At the r2SCAN level, Cd substituting for Al (Cd_Al) in PtAl2 [Fm-3m, No. 225] (chemical potentials bounded by the elemental phases or spontaneous vacancy formation, competing compounds not considered) (remark: not checked against measurements) shows a defect formation energy of dissolved Cd, Pt-rich chemical potentials, bulk Cd reference of -0.11 eV and a defect formation energy of dissolved Cd, Al-rich chemical potentials, bulk Cd reference of 1.34 eV.
According to RPBE on r²SCAN geometries, Sc substituting for Si (Sc_Si) in Ni3Si [Pm-3m, No. 221] (chemical potentials bounded by the elemental phases or spontaneous vacancy formation, competing compounds not considered) (remark: not checked against measurements) has a defect formation energy of dissolved Sc, Ni-rich chemical potentials, bulk Sc reference of -1.16 eV and a defect formation energy of dissolved Sc, Si-rich chemical potentials, bulk Sc reference of 0.54 eV.
At the optB86b-vdW on r²SCAN geometries level, Ca substituting for Al (Ca_Al) in NiAl [Pm-3m, No. 221] (remark: not checked against measurements) shows a solution energy of Ca relative to bulk Ca and bulk Al of 2.42 eV.
According to optB86b-vdW on r²SCAN geometries, Ga substituting for N (Ga_N) in Ti2CN [I41/amd, No. 141] (ordered alloy) (remark: not checked against measurements) has a defect formation energy of dissolved Ga, chemical potentials set by bulk Ga and N2 of 6.59 eV.
At the r2SCAN level, Cd on Os's site in OsAl [Pm-3m] (remark: not checked against measurements) shows a solution energy of Cd relative to bulk Cd and bulk Os of 1.05 eV.
According to r2SCAN, Rh substituting for Ru (Rh_Ru) in RuSi [Pm-3m, No. 221] (remark: not checked against measurements) has a solution energy of Rh relative to bulk Rh and bulk Ru of 0.30 eV.
According to RPBE on r²SCAN geometries, Bi substituting for Mo (Bi_Mo) in Mo3Si [Pm-3n, No. 223] (chemical potentials bounded by the elemental phases or spontaneous vacancy formation, competing compounds not considered) (remark: not checked against measurements) has a defect formation energy of dissolved Bi, Mo-rich chemical potentials, bulk Bi reference of 4.96 eV and a defect formation energy of dissolved Bi, Si-rich chemical potentials, bulk Bi reference of 4.55 eV.
According to r²SCAN+rVV10, one triplet O2 molecule in vitreous Hf2Si2O5N2 (lowest-energy site in one cell, centered 2.35 Å from the nearest atom of the pristine glass, shortest contact O–Hf 2.07 Å) (remark: not checked against measurements; a learned potential made the glass; the search can miss sites where the gas takes an electron or reacts; the gas is partly an ion, which semilocal DFT favours; some of the gas's spin passes to the glass) has a solution energy E_sol (gas-phase reference, negative = bound) of 0.00 eV and a ZPE correction to the solution energy of 0.06 eV.
According to r2SCAN, Nb substituting for Mo (Nb_Mo) in Mo2C [Pbcn, No. 60] (chemical potentials bounded by the elemental phases or spontaneous vacancy formation, competing compounds not considered) (remark: not checked against measurements) has a defect formation energy of dissolved Nb, Mo-rich chemical potentials, bulk Nb reference of -0.80 eV and a defect formation energy of dissolved Nb, C-rich chemical potentials, bulk Nb reference of -1.05 eV.
According to r2SCAN, a Pd interstitial defect (Pd_i) in NbN [P-6m2, No. 187] (remark: not checked against measurements) has a heat of solution of Pd from bulk palladium of 11.18 eV.
At the RPBE on r²SCAN geometries level, Na substituting for Al (Na_Al) in NbAl3 [I4/mmm, No. 139] (lowest-energy inequivalent site, rich limits bounded by the elemental phases or spontaneous vacancy formation, competing compounds not considered) (remark: not checked against measurements) shows a defect formation energy of dissolved Na, Nb-rich chemical potentials, bulk Na reference of 1.99 eV and a defect formation energy of dissolved Na, Al-rich chemical potentials, bulk Na reference of 2.55 eV.
According to PBEsol on r²SCAN geometries, Au substituting for B (Au_B) in TiB2 [P6/mmm, No. 191] (chemical potentials bounded by the elemental phases or spontaneous vacancy formation, competing compounds not considered) (remark: not checked against measurements; may not be converged with the cell's size) has a defect formation energy of dissolved Au, Ti-rich chemical potentials, bulk Au reference of 5.15 eV and a defect formation energy of dissolved Au, B-rich chemical potentials, bulk Au reference of 6.84 eV.